Q: What does r2SCAN give for tetragonal Cd1 Li2 Se4 Si1 (I$\bar{4}$2m)?
A: The elastic modulus C$_{44}$ is 19.29 GPa, the isotropic Poisson ratio (VRH) is 0.310, the polycrystalline longitudinal elastic wave velocity v$_{l}$ is 3.870 km/s, the speed of sound (shear waves, polycrystal) is 2.032 km/s and the Θ$_{D}$ (elastic) is 234.9 K.